First-principles data

Crystal  System  Functional  Remark  Rate coefficient for ionization by electron impact (Maxwell–Boltzmann distribution, k_BT_e = 2 eV) [m³/s]  Rate coefficient for ionization by electron impact (Maxwell–Boltzmann distribution, k_BT_e = 3 eV) [m³/s]  Rate coefficient for ionization by electron impact (Maxwell–Boltzmann distribution, k_BT_e = 5 eV) [m³/s]  Rate coefficient for ionization by electron impact (Maxwell–Boltzmann distribution, k_BT_e = 10 eV) [m³/s]
gaseous SiEt3Cl  name: chlorotriethylsilane  binary-encounter-Bethe (BEB) theory on Hartree-Fock orbitals with an ωB97M-V threshold  not checked against measurements  4.1e-16  3.7e-15  2.7e-14  1.5e-13
gaseous ZrCl3(OSiH3)  name: trichloro(siloxo)zirconium  binary-encounter-Bethe (BEB) theory on Hartree-Fock orbitals with an ωB97M-V threshold  not checked against measurements; Hartree-Fock's electronic state may differ from DFT's  1.9e-16  2.3e-15  1.9e-14  1.1e-13
gaseous SiH3(CH2Ph)  name: (benzyl)silane  binary-encounter-Bethe (BEB) theory on Hartree-Fock orbitals with an ωB97M-V threshold  not checked against measurements  6.4e-16  4.5e-15  2.7e-14  1.4e-13
gaseous HSO2  name: hydridodioxosulfur  binary-encounter-Bethe (BEB) theory on Hartree-Fock orbitals with an ωB97M-V threshold  not checked against measurements  4.8e-17  5.1e-16  4.3e-15  2.8e-14